Computed values

According to r²SCAN, La2RhAg (R-3m) has an occupation n_4d per Ag atom of 9.8 and a silver 4d band centre (filled states only, Fermi level at zero) of -5.16 eV.

At the r2SCAN+rVV10 level, C4H10K2O12P4Zn2 (P-1) shows an elastic modulus c11 of 60.2 GPa, an elastic modulus c12 of 29.2 GPa, an elastic modulus c13 of 29.3 GPa, an elastic modulus c22 of 59.6 GPa, an elastic modulus c23 of 21.8 GPa and an elastic modulus c33 of 73.0 GPa.

At the r2SCAN+rVV10 level, Na6PbBr8 (Fm-3m) shows an occupation n_6s per Pb atom of 2.0, a mean energy of the filled lead 6s states measured from the valence band edge of -6.28 eV, an occupation n_6p per Pb atom of 1.5, an occupation n_4p per Br atom of 5.6 and a mean energy of the filled bromine 4p states measured from the valence band edge of -1.73 eV.

At the r²SCAN level, RbPdIO6 (P312) shows a mean net atomic charge of Rb from Bader analysis of 0.92 e, a mean net atomic charge of Pd from Bader analysis of 1.52 e, a mean net atomic charge of I from Bader analysis of 3.52 e and a mean net atomic charge of O from Bader analysis of -0.99 e.